Simulation summary

At the transition-state theory on HSE06-D3(BJ)//r2SCAN+rVV10 level, the reaction O-H* + HfCl4 → O-HfCl3* + HCl at a full inhibitor layer of phenylphosphonic acid (bound by PhPO3H2 + OH* → PC6H5O3* + H* + H2O; 3.3 per nm²), less one molecule per cell, on amorphous HfO2 film surface with an areal OH density of 6.7/nm² (cell footprint 1.19 nm², gas pressure set to 10 Pa) (remark: not checked against measurements; from a constrained structure, not a true saddle; one patch of a glass that a learned potential made; the true top may be higher; with estimated vibrations) shows a log10 of the site-normalized net reaction rate in s⁻¹ at 150 °C, with competing channels neglected of -1.8, a log10 of the site-normalized net reaction rate in s⁻¹ at 250 °C, with competing channels neglected of 0.9 and a log10 of the site-normalized net reaction rate in s⁻¹ at 350 °C, with competing channels neglected of 2.0.
At the transition-state theory on rev-vdW-DF2//r2SCAN+rVV10 level, bis(acetylacetonato)dioxomolybdenum adsorbed on a full inhibitor layer of aniline (bound by aniline → C6H6N* + ½ H2; 2.7 per nm²) on clean (110) surface of tungsten (cell footprint 1.48 nm², gas pressure set to 10 Pa) (remark: not checked against measurements; with estimated vibrations) shows a log10 θ_mol,eq (fractional, non-reactive) at 250 °C of 0.0.
According to ωB97M-V//r2SCAN+rVV10, the reaction O-[C10H23Si]* + Hf(NMe2)4 → O-Hf(NMe2)3* + [C10H23Si]NMe2 (Hf(NMe2)4 = tetrakis(dimethylamido)hafnium) at a full inhibitor layer of (dimethylamino)dimethyl(octyl)silane (bound by SiMe2(nOct)(NMe2) + H* → SiC10H23* + C2H7N; 2.8 per nm²), less one molecule per cell, on amorphous SiO2 film surface with an areal OH density of 4.1/nm² (1.45 nm² surface unit cell) (remark: not checked against measurements; a higher saddle may lie on the way; an unconfirmed saddle; one patch of a glass that a learned potential made; the reference layer relaxed to a lower form; the slab has a lower form) has a saddle-point energy relative to the isolated reactants of 1.43 eV and a barrier height measured from the adsorbed state of 2.42 eV.
According to transition-state theory on rev-vdW-DF2//r2SCAN+rVV10, the reaction [CH3O3S]* + Ru(EtCp)2 → EtCp* + [CH3O3S]Ru(EtCp)* (Ru(EtCp)2 = bis(ethylcyclopentadienyl)ruthenium) at a full inhibitor layer of methanesulfonic acid (bound by MeSO3H → CH3SO3* + ½ H2; 5.6 per nm²), less one molecule per cell, on TiN (100), bare (cell footprint 1.78 nm², gas pressure set to 10 Pa) (remark: not checked against measurements; a lower path may exist; from a constrained structure, not a true saddle; with estimated vibrations) has an activation energy of the reaction from the adsorbed state, from the local Arrhenius slope at 250 °C of 7.31 eV, a base-10 logarithm of the unimolecular rate constant from the adsorbed state in s⁻¹ at 250 °C of -57.0 and a log10 of the reaction probability per surface collision at 250 °C of -69.3.